YNp3Sb4 (space group Pm-3m) | LDA | mean density of states in a window of roughly ±0.4 eV centred on EF: 2.881 states/eV per atom | degree of spin polarisation around EF: 92.19 % | largest single-site spin moment (m_max): 3.727 Bohr magnetons
BaHf4S8 (space group R-3m), nitrogen incorporated on the sulfur sublattice (NS) (site 2 of 2), substituted fraction x = 1/16 | GGA-PBEsol | mean density of states in a window of roughly ±0.4 eV centred on EF: 0.282 states/eV per atom
ZrWGe (space group Pnma), neutral germanium vacancy (VGe), supercell size: 24 atoms | r²SCAN+rVV10 | mean density of states in a window of roughly ±0.4 eV centred on EF: 0.434 states/eV per atom
AlB2-type scandium diboride | r²SCAN+D3(BJ)+SOC | mean density of states in a window of roughly ±0.4 eV centred on EF: 0.275 states/eV per atom
SnPd7Te8 (space group Cm), dopants far apart | HSE06 | mean density of states in a window of roughly ±0.4 eV centred on EF: 0.457 states/eV per atom
Hf3AlN (space group Cmcm), Mg substituting for Hf (15-fold site), 1 in 18 | r²SCAN | mean density of states in a window of roughly ±0.4 eV centred on EF: 0.468 states/eV per atom
Ru2Ni3PtAl6 (space group P4/mmm) | vdW-DF2 | mean density of states in a window of roughly ±0.4 eV centred on EF: 0.378 states/eV per atom
Ca2MgZn4Al3 (space group P-4m2), neutral calcium on the aluminum site (CaAl) (5-fold site), supercell size: 30 atoms | HSE06 | mean density of states in a window of roughly ±0.4 eV centred on EF: 0.369 states/eV per atom